DFT results

We ran r2SCAN meta-GGA on interstitial carbon (C(i)) in alpha-aluminum(III) oxide (net spin 1 μB at charge +1 and 0 μB at charge 0, in a metastable form at charge +1) (remark: one charge is never the lowest (negative U); such barriers missed their lab check, and real ones can be far lower) and found that its classical capture barrier from the configuration-coordinate curves (electron capture at charge +1) is 1.27 eV, its Marcus capture barrier (electron capture at charge +1) is 1.36 eV, its classical capture barrier from the configuration-coordinate curves (hole capture at charge 0) is 0.59 eV and its Marcus capture barrier (hole capture at charge 0) is 0.45 eV.

When the gas-phase reaction Ti(N(CH3)2)2Cl2 → TiH(N(CH3)2)Cl2 + CH3NCH2 is calculated with rev-vdW-DF2//PBE0-D3(BJ) (remark: not checked against measurements), the reaction enthalpy at 298 K is 217.1 kJ/mol.

When the gas-phase reaction Zr(OMe)3(OEt) → ZrH(OMe)3 + MeCHO is calculated with ωB97M-V//PBE0-D3(BJ) (remark: not checked against measurements), the reaction enthalpy at 298 K is 225.4 kJ/mol, the Gibbs energy of reaction at 298 K and 1 bar is 178 kJ/mol, the Gibbs energy of reaction at 500 K and 1 bar is 142 kJ/mol and the Gibbs energy of reaction at 700 K and 1 bar is 105 kJ/mol.

When CH3F on the 0.25 ML fcc-O (2×2) precovered Ir(111) surface (coverage 0.98 per nm², intact) is calculated with r2SCAN+rVV10 in VASP (remark: not checked against measurements), the adsorption energy (negative if bound) is -0.48 eV.